Relaxed structures from a DFT study of Be on Al's site at the threading edge (a-type) dislocation in AlN (P63mc)

They can include metastable forms and reference structures, such as a clean host or a free molecule. Learned potentials proposed many of the starting structures, and made any amorphous part.

The defect in the perfect supercell (Al335BeN336, net moment 1 μB), relaxed in r2SCAN:
672
Lattice="17.088 -18.8346 0 20.1949 18.8346 0 0 0 9.9566" pbc="T T T"
N 21.748 -14.351 1.885
N 15.531 -14.347 1.88
N 18.644 -14.347 1.88
N 10.874 -11.66 1.884
N 13.98 -11.659 1.882
N 17.088 -11.661 1.884
N 20.196 -11.659 1.882
N 23.302 -11.66 1.884
N 9.321 -8.969 1.884
N 12.428 -8.97 1.884
N 15.534 -8.97 1.884
N 18.641 -8.97 1.884
N 21.748 -8.97 1.884
N 24.855 -8.969 1.884
N 7.767 -6.278 1.884
N 10.874 -6.279 1.884
N 13.981 -6.279 1.884
N 17.088 -6.279 1.884
N 20.194 -6.279 1.884
N 23.302 -6.279 1.884
N 26.409 -6.278 1.884
N 29.516 -6.278 1.884
N 6.213 -3.587 1.884
N 9.32 -3.587 1.884
N 12.427 -3.588 1.884
N 15.534 -3.588 1.884
N 18.641 -3.588 1.884
N 21.748 -3.588 1.884
N 24.855 -3.588 1.884
N 27.963 -3.587 1.884
N 31.07 -3.587 1.884
N 1.555 -0.901 1.88
N 4.659 -0.896 1.884
N 7.766 -0.897 1.884
N 10.873 -0.897 1.884
N 13.98 -0.897 1.884
N 17.088 -0.897 1.884
N 20.195 -0.898 1.884
N 23.302 -0.897 1.884
N 26.409 -0.897 1.884
N 29.517 -0.897 1.884
N 32.623 -0.896 1.884
N 35.728 -0.901 1.88
N 3.111 1.795 1.88
N 6.214 1.795 1.882
N 9.32 1.794 1.884
N 12.427 1.794 1.884
N 15.534 1.793 1.884
N 18.641 1.793 1.884
N 21.749 1.793 1.884
N 24.856 1.793 1.884
N 27.963 1.794 1.883
N 31.068 1.795 1.882
N 34.171 1.795 1.88
N 7.767 4.484 1.884
N 10.874 4.484 1.884
N 13.981 4.484 1.884
N 17.088 4.484 1.884
N 20.195 4.484 1.884
N 23.302 4.484 1.884
N 26.409 4.484 1.884
N 29.516 4.485 1.884
N 32.623 4.484 1.885
N 9.321 7.175 1.884
N 12.427 7.175 1.884
N 15.534 7.175 1.884
N 18.641 7.175 1.884
N 21.748 7.175 1.884
N 24.855 7.175 1.884
N 27.962 7.175 1.884
N 10.874 9.866 1.884
N 13.981 9.866 1.884
N 17.088 9.866 1.884
N 20.195 9.866 1.884
N 23.302 9.866 1.884
N 26.408 9.866 1.884
N 15.535 12.557 1.884
N 18.642 12.557 1.884
N 21.748 12.557 1.884
N 24.855 12.557 1.883
N 17.088 15.246 1.882
N 20.195 15.248 1.885
N 23.301 15.246 1.882
N 17.088 -17.041 2.111
Al 13.981 -15.247 2.472
Al 17.088 -15.195 2.475
Al 20.195 -15.247 2.472
Al 12.427 -12.557 2.472
Al 15.531 -12.553 2.47
Al 18.645 -12.553 2.47
Al 21.748 -12.557 2.473
Al 10.874 -9.866 2.473
Al 13.98 -9.866 2.472
Al 17.088 -9.867 2.473
Al 20.195 -9.866 2.472
Al 23.302 -9.866 2.473
Al 26.409 -9.866 2.473
Al 9.32 -7.175 2.473
Al 12.427 -7.176 2.473
Al 15.534 -7.176 2.473
Al 18.641 -7.176 2.473
Al 21.748 -7.176 2.473
Al 24.855 -7.175 2.473
Al 27.963 -7.175 2.473
Al 4.66 -4.484 2.472
Al 7.766 -4.484 2.473
Al 10.873 -4.485 2.473
Al 13.981 -4.485 2.473
Al 17.088 -4.485 2.473
Al 20.195 -4.485 2.473
Al 23.302 -4.485 2.473
Al 26.409 -4.484 2.473
Al 29.516 -4.484 2.473
Al 3.108 -1.798 2.47
Al 6.213 -1.793 2.473
Al 9.32 -1.794 2.473
Al 12.427 -1.794 2.473
Al 15.534 -1.794 2.473
Al 18.641 -1.794 2.473
Al 21.748 -1.794 2.473
Al 24.856 -1.794 2.473
Al 27.963 -1.793 2.473
Al 31.07 -1.793 2.473
Al 34.175 -1.798 2.47
Al 1.598 0.871 2.475
Al 4.665 0.898 2.47
Al 7.767 0.897 2.472
Al 10.873 0.897 2.473
Al 13.98 0.897 2.473
Al 17.088 0.896 2.473
Al 20.195 0.896 2.473
Al 23.302 0.897 2.473
Al 26.409 0.897 2.473
Al 29.516 0.897 2.472
Al 32.618 0.898 2.47
Al 35.685 0.871 2.475
Al 6.214 3.588 2.473
Al 9.32 3.588 2.473
Al 12.427 3.587 2.473
Al 15.534 3.587 2.473
Al 18.641 3.587 2.473
Al 21.748 3.587 2.473
Al 24.856 3.587 2.473
Al 27.962 3.588 2.473
Al 31.069 3.588 2.472
Al 7.767 6.278 2.473
Al 10.874 6.278 2.473
Al 13.981 6.278 2.473
Al 17.088 6.278 2.473
Al 20.195 6.278 2.473
Al 23.302 6.278 2.473
Al 26.409 6.278 2.473
Al 29.515 6.278 2.473
Al 12.428 8.969 2.473
Al 15.535 8.969 2.473
Al 18.641 8.969 2.473
Al 21.748 8.969 2.473
Al 24.855 8.969 2.473
Al 27.962 8.969 2.473
Al 13.981 11.66 2.473
Al 17.088 11.66 2.473
Al 20.195 11.66 2.473
Al 23.301 11.66 2.473
Al 26.408 11.66 2.473
Al 15.535 14.35 2.472
Al 18.642 14.35 2.473
Al 21.748 14.35 2.473
Al 20.195 17.041 2.472
N 13.981 -15.247 4.373
N 17.088 -15.241 4.376
N 20.195 -15.247 4.373
N 12.428 -12.556 4.373
N 15.534 -12.557 4.371
N 18.642 -12.557 4.371
N 21.748 -12.556 4.373
N 10.874 -9.866 4.373
N 13.981 -9.867 4.373
N 17.088 -9.867 4.373
N 20.195 -9.867 4.373
N 23.302 -9.866 4.373
N 26.409 -9.866 4.373
N 9.32 -7.175 4.373
N 12.427 -7.176 4.373
N 15.534 -7.176 4.373
N 18.641 -7.176 4.373
N 21.748 -7.176 4.373
N 24.855 -7.175 4.373
N 27.963 -7.175 4.373
N 4.659 -4.484 4.373
N 7.766 -4.484 4.373
N 10.873 -4.485 4.373
N 13.981 -4.485 4.373
N 17.088 -4.485 4.373
N 20.195 -4.485 4.373
N 23.302 -4.485 4.373
N 26.409 -4.484 4.373
N 29.516 -4.484 4.373
N 3.106 -1.794 4.371
N 6.212 -1.793 4.373
N 9.32 -1.794 4.373
N 12.427 -1.794 4.373
N 15.534 -1.794 4.373
N 18.641 -1.794 4.373
N 21.748 -1.794 4.373
N 24.856 -1.794 4.373
N 27.963 -1.793 4.373
N 31.07 -1.793 4.373
N 34.177 -1.794 4.371
N 1.559 0.894 4.376
N 4.66 0.898 4.371
N 7.766 0.897 4.373
N 10.873 0.897 4.373
N 13.98 0.897 4.373
N 17.088 0.896 4.373
N 20.195 0.897 4.373
N 23.302 0.897 4.373
N 26.409 0.897 4.373
N 29.517 0.897 4.373
N 32.623 0.898 4.371
N 35.724 0.894 4.376
N 6.214 3.587 4.373
N 9.32 3.587 4.373
N 12.427 3.587 4.373
N 15.534 3.587 4.373
N 18.641 3.587 4.373
N 21.748 3.587 4.373
N 24.855 3.587 4.373
N 27.962 3.588 4.373
N 31.069 3.587 4.373
N 7.767 6.278 4.373
N 10.874 6.278 4.373
N 13.981 6.278 4.373
N 17.088 6.278 4.373
N 20.195 6.278 4.373
N 23.302 6.278 4.373
N 26.409 6.278 4.373
N 29.516 6.278 4.373
N 12.428 8.969 4.373
N 15.535 8.969 4.373
N 18.641 8.969 4.373
N 21.748 8.969 4.373
N 24.855 8.969 4.373
N 27.962 8.969 4.373
N 13.982 11.66 4.373
N 17.088 11.66 4.373
N 20.195 11.66 4.373
N 23.302 11.66 4.373
N 26.408 11.66 4.373
N 15.535 14.351 4.373
N 18.641 14.351 4.373
N 21.748 14.351 4.373
N 20.195 17.041 4.373
Al 17.088 -17.041 4.953
Al 15.53 -14.348 4.966
Al 18.646 -14.348 4.966
Al 21.749 -14.35 4.962
Al 10.874 -11.659 4.962
Al 13.981 -11.66 4.963
Al 17.088 -11.661 4.962
Al 20.195 -11.66 4.963
Al 23.302 -11.66 4.962
Al 9.32 -8.969 4.962
Al 12.428 -8.97 4.962
Al 15.534 -8.97 4.962
Al 18.641 -8.97 4.962
Al 21.748 -8.97 4.962
Al 24.855 -8.969 4.962
Al 7.767 -6.278 4.962
Al 10.874 -6.279 4.962
Al 13.981 -6.279 4.962
Al 17.088 -6.279 4.962
Al 20.195 -6.279 4.962
Al 23.302 -6.279 4.962
Al 26.409 -6.278 4.962
Al 29.516 -6.278 4.962
Al 6.213 -3.587 4.962
Al 9.32 -3.587 4.962
Al 12.427 -3.588 4.962
Al 15.534 -3.588 4.962
Al 18.641 -3.588 4.962
Al 21.748 -3.588 4.962
Al 24.855 -3.588 4.962
Al 27.963 -3.587 4.962
Al 31.07 -3.587 4.962
Al 1.553 -0.902 4.966
Al 4.659 -0.896 4.962
Al 7.766 -0.897 4.962
Al 10.873 -0.897 4.962
Al 13.98 -0.897 4.962
Al 17.088 -0.897 4.962
Al 20.195 -0.897 4.962
Al 23.302 -0.897 4.962
Al 26.409 -0.897 4.962
Al 29.517 -0.897 4.962
Al 32.624 -0.896 4.962
Al 35.73 -0.902 4.966
Al 3.111 1.797 4.966
Al 6.213 1.794 4.963
Al 9.32 1.794 4.962
Al 12.427 1.794 4.962
Al 15.534 1.793 4.962
Al 18.641 1.793 4.962
Al 21.748 1.793 4.962
Al 24.856 1.793 4.962
Al 27.963 1.794 4.962
Al 31.069 1.794 4.963
Al 34.171 1.797 4.966
Al 7.767 4.484 4.962
Al 10.874 4.484 4.962
Al 13.981 4.484 4.962
Al 17.088 4.484 4.962
Al 20.195 4.484 4.962
Al 23.302 4.484 4.962
Al 26.409 4.484 4.962
Al 29.516 4.484 4.962
Al 32.621 4.485 4.962
Al 9.321 7.175 4.962
Al 12.427 7.175 4.962
Al 15.534 7.175 4.962
Al 18.641 7.175 4.962
Al 21.748 7.175 4.962
Al 24.855 7.175 4.962
Al 27.962 7.175 4.962
Al 10.874 9.866 4.962
Al 13.981 9.866 4.962
Al 17.088 9.866 4.962
Al 20.195 9.866 4.962
Al 23.302 9.866 4.962
Al 26.408 9.866 4.962
Al 15.535 12.557 4.962
Al 18.641 12.557 4.962
Al 21.748 12.557 4.962
Al 24.855 12.557 4.962
Al 17.088 15.248 4.963
Al 20.195 15.246 4.962
Al 23.301 15.248 4.963
N 17.088 -17.041 6.847
N 15.537 -14.353 6.864
N 18.639 -14.354 6.864
N 21.747 -14.351 6.861
N 10.875 -11.66 6.862
N 13.983 -11.663 6.863
N 17.088 -11.663 6.862
N 20.192 -11.663 6.863
N 23.301 -11.66 6.862
N 9.321 -8.969 6.862
N 12.428 -8.97 6.862
N 15.535 -8.971 6.862
N 18.641 -8.971 6.862
N 21.747 -8.971 6.862
N 24.855 -8.969 6.862
N 7.767 -6.278 6.862
N 10.874 -6.279 6.862
N 13.981 -6.279 6.862
N 17.088 -6.28 6.862
N 20.194 -6.28 6.862
N 23.301 -6.279 6.862
N 26.409 -6.278 6.862
N 29.516 -6.277 6.862
N 6.212 -3.586 6.862
N 9.32 -3.587 6.862
N 12.427 -3.588 6.862
N 15.534 -3.588 6.862
N 18.641 -3.588 6.862
N 21.748 -3.588 6.862
N 24.855 -3.588 6.862
N 27.963 -3.587 6.862
N 31.07 -3.586 6.862
N 1.552 -0.893 6.864
N 4.658 -0.895 6.862
N 7.765 -0.897 6.862
N 10.873 -0.897 6.862
N 13.98 -0.897 6.862
N 17.088 -0.897 6.862
N 20.195 -0.898 6.862
N 23.302 -0.897 6.862
N 26.41 -0.897 6.862
N 29.517 -0.896 6.862
N 32.625 -0.895 6.862
N 35.731 -0.893 6.864
N 3.103 1.793 6.864
N 6.21 1.793 6.863
N 9.319 1.793 6.862
N 12.426 1.793 6.862
N 15.534 1.793 6.862
N 18.641 1.793 6.862
N 21.749 1.793 6.862
N 24.856 1.793 6.862
N 27.964 1.793 6.862
N 31.073 1.793 6.863
N 34.18 1.794 6.864
N 7.766 4.484 6.862
N 10.873 4.484 6.862
N 13.981 4.484 6.862
N 17.088 4.484 6.862
N 20.195 4.484 6.862
N 23.302 4.484 6.862
N 26.409 4.484 6.862
N 29.517 4.484 6.862
N 32.624 4.484 6.861
N 9.32 7.175 6.862
N 12.427 7.175 6.862
N 15.534 7.175 6.862
N 18.641 7.175 6.862
N 21.748 7.175 6.862
N 24.855 7.175 6.862
N 27.962 7.175 6.862
N 10.874 9.866 6.862
N 13.981 9.867 6.862
N 17.088 9.867 6.862
N 20.195 9.866 6.862
N 23.302 9.867 6.862
N 26.408 9.867 6.862
N 15.535 12.558 6.862
N 18.642 12.558 6.862
N 21.748 12.558 6.862
N 24.854 12.558 6.862
N 20.195 15.249 6.861
N 17.09 15.251 6.863
N 23.3 15.251 6.863
Al 17.088 -15.255 7.459
Al 13.981 -15.247 7.454
Al 20.195 -15.247 7.454
Al 12.428 -12.558 7.452
Al 15.536 -12.561 7.455
Al 18.639 -12.561 7.455
Al 21.748 -12.558 7.452
Al 10.874 -9.866 7.451
Al 13.982 -9.868 7.452
Al 17.088 -9.869 7.452
Al 20.194 -9.869 7.452
Al 23.301 -9.867 7.451
Al 26.409 -9.866 7.451
Al 9.32 -7.175 7.451
Al 12.428 -7.176 7.451
Al 15.534 -7.177 7.451
Al 18.641 -7.177 7.451
Al 21.748 -7.177 7.451
Al 24.855 -7.175 7.451
Al 27.963 -7.175 7.451
Al 4.659 -4.482 7.452
Al 7.766 -4.484 7.451
Al 10.873 -4.485 7.451
Al 13.981 -4.485 7.451
Al 17.088 -4.486 7.451
Al 20.195 -4.486 7.451
Al 23.302 -4.485 7.451
Al 26.409 -4.484 7.451
Al 29.517 -4.483 7.451
Al 3.104 -1.79 7.455
Al 6.211 -1.792 7.452
Al 9.319 -1.794 7.451
Al 12.427 -1.794 7.451
Al 15.534 -1.794 7.451
Al 18.641 -1.794 7.451
Al 21.748 -1.794 7.451
Al 24.856 -1.794 7.451
Al 27.964 -1.793 7.451
Al 31.072 -1.792 7.452
Al 34.179 -1.79 7.455
Al 1.546 0.901 7.459
Al 4.655 0.897 7.455
Al 7.764 0.897 7.452
Al 10.872 0.897 7.451
Al 13.98 0.897 7.451
Al 17.088 0.896 7.451
Al 20.195 0.896 7.451
Al 23.302 0.897 7.451
Al 26.41 0.897 7.451
Al 29.518 0.897 7.452
Al 32.627 0.898 7.455
Al 35.736 0.901 7.459
Al 6.212 3.587 7.452
Al 9.32 3.587 7.451
Al 12.427 3.587 7.451
Al 15.534 3.587 7.451
Al 18.641 3.587 7.451
Al 21.748 3.587 7.451
Al 24.856 3.587 7.451
Al 27.963 3.588 7.451
Al 31.07 3.588 7.452
Al 7.767 6.278 7.451
Al 10.874 6.278 7.451
Al 13.981 6.278 7.451
Al 17.088 6.278 7.451
Al 20.195 6.278 7.451
Al 23.302 6.278 7.451
Al 26.409 6.278 7.451
Al 29.516 6.278 7.451
Al 12.428 8.969 7.451
Al 15.535 8.969 7.451
Al 18.641 8.969 7.451
Al 21.748 8.969 7.451
Al 24.855 8.969 7.451
Al 27.962 8.969 7.451
Al 13.982 11.661 7.451
Al 17.088 11.66 7.451
Al 20.195 11.66 7.451
Al 23.301 11.661 7.451
Al 26.408 11.661 7.451
Al 15.536 14.353 7.452
Al 18.642 14.352 7.452
Al 21.748 14.352 7.452
Al 20.195 17.041 7.454
N 13.98 -15.246 9.35
N 20.196 -15.246 9.35
N 20.195 17.04 9.35
N 17.088 -15.328 9.363
N 12.428 -12.558 9.351
N 15.54 -12.577 9.354
N 18.635 -12.577 9.354
N 21.748 -12.558 9.351
N 10.874 -9.866 9.351
N 13.983 -9.873 9.351
N 17.088 -9.873 9.352
N 20.192 -9.873 9.351
N 23.301 -9.867 9.351
N 26.409 -9.866 9.351
N 9.32 -7.175 9.351
N 12.428 -7.177 9.351
N 15.534 -7.178 9.351
N 18.641 -7.178 9.351
N 21.747 -7.178 9.351
N 24.855 -7.175 9.351
N 27.963 -7.174 9.351
N 4.656 -4.479 9.351
N 7.765 -4.483 9.351
N 10.873 -4.485 9.351
N 13.98 -4.486 9.351
N 17.088 -4.486 9.351
N 20.195 -4.486 9.351
N 23.302 -4.485 9.351
N 26.41 -4.484 9.351
N 29.518 -4.483 9.351
N 3.092 -1.778 9.354
N 6.207 -1.79 9.352
N 9.318 -1.793 9.351
N 12.426 -1.794 9.351
N 15.534 -1.795 9.351
N 18.641 -1.795 9.351
N 21.749 -1.794 9.351
N 24.856 -1.794 9.351
N 27.965 -1.793 9.351
N 31.075 -1.79 9.352
N 34.191 -1.778 9.354
N 1.483 0.937 9.363
N 4.639 0.902 9.354
N 7.76 0.898 9.351
N 10.871 0.897 9.351
N 13.98 0.897 9.351
N 17.088 0.896 9.351
N 20.195 0.896 9.351
N 23.303 0.897 9.351
N 26.411 0.897 9.351
N 29.523 0.898 9.351
N 32.643 0.902 9.354
N 35.799 0.937 9.362
N 6.212 3.588 9.351
N 9.319 3.587 9.351
N 12.427 3.587 9.351
N 15.534 3.587 9.351
N 18.641 3.587 9.351
N 21.749 3.587 9.351
N 24.856 3.587 9.351
N 27.963 3.588 9.351
N 31.071 3.588 9.351
N 7.767 6.278 9.351
N 10.874 6.278 9.351
N 13.981 6.278 9.351
N 17.088 6.278 9.351
N 20.195 6.278 9.351
N 23.302 6.278 9.351
N 26.409 6.278 9.351
N 29.516 6.278 9.351
N 12.428 8.97 9.351
N 15.535 8.969 9.351
N 18.641 8.969 9.351
N 21.748 8.969 9.351
N 24.855 8.969 9.351
N 27.962 8.97 9.351
N 13.983 11.662 9.351
N 17.089 11.661 9.351
N 20.195 11.66 9.351
N 23.301 11.661 9.351
N 26.407 11.662 9.351
N 15.539 14.356 9.351
N 18.643 14.352 9.351
N 21.747 14.352 9.351
Be 17.088 -17.041 9.551
Al 15.553 -14.389 9.933
Al 18.623 -14.389 9.933
Al 21.745 -14.352 9.941
Al 10.875 -11.66 9.94
Al 13.986 -11.67 9.939
Al 17.088 -11.67 9.94
Al 20.189 -11.67 9.939
Al 23.3 -11.661 9.94
Al 9.321 -8.969 9.94
Al 12.429 -8.972 9.94
Al 15.535 -8.973 9.94
Al 18.64 -8.973 9.94
Al 21.746 -8.973 9.94
Al 24.855 -8.969 9.94
Al 7.766 -6.277 9.94
Al 10.874 -6.279 9.94
Al 13.981 -6.28 9.94
Al 17.088 -6.28 9.94
Al 20.194 -6.28 9.94
Al 23.301 -6.28 9.94
Al 26.409 -6.278 9.94
Al 29.517 -6.277 9.94
Al 6.211 -3.585 9.94
Al 9.319 -3.587 9.94
Al 12.427 -3.588 9.94
Al 15.534 -3.589 9.94
Al 18.641 -3.589 9.94
Al 21.748 -3.588 9.94
Al 24.856 -3.588 9.94
Al 27.964 -3.587 9.94
Al 31.072 -3.584 9.94
Al 1.528 -0.861 9.933
Al 4.651 -0.892 9.94
Al 7.763 -0.896 9.94
Al 10.872 -0.897 9.94
Al 13.98 -0.897 9.94
Al 17.088 -0.898 9.94
Al 20.195 -0.898 9.94
Al 23.302 -0.897 9.94
Al 26.41 -0.897 9.94
Al 29.52 -0.896 9.94
Al 32.632 -0.891 9.94
Al 35.754 -0.861 9.933
Al 3.064 1.798 9.933
Al 6.202 1.794 9.939
Al 9.316 1.794 9.94
Al 12.426 1.793 9.94
Al 15.534 1.793 9.94
Al 18.641 1.793 9.94
Al 21.749 1.793 9.94
Al 24.857 1.793 9.94
Al 27.966 1.794 9.94
Al 31.081 1.794 9.939
Al 34.219 1.798 9.933
Al 7.765 4.484 9.94
Al 10.873 4.484 9.94
Al 13.98 4.484 9.94
Al 17.088 4.484 9.94
Al 20.195 4.484 9.94
Al 23.302 4.484 9.94
Al 26.41 4.484 9.94
Al 29.517 4.484 9.94
Al 32.626 4.483 9.941
Al 9.32 7.175 9.94
Al 12.428 7.176 9.94
Al 15.534 7.175 9.94
Al 18.641 7.175 9.94
Al 21.748 7.175 9.94
Al 24.855 7.175 9.94
Al 27.962 7.175 9.94
Al 10.874 9.866 9.94
Al 13.982 9.867 9.94
Al 17.088 9.867 9.94
Al 20.195 9.867 9.94
Al 23.302 9.867 9.94
Al 26.408 9.867 9.94
Al 15.536 12.56 9.94
Al 18.642 12.558 9.94
Al 21.748 12.558 9.94
Al 24.853 12.56 9.94
Al 17.094 15.257 9.939
Al 20.195 15.251 9.941
Al 23.295 15.257 9.939
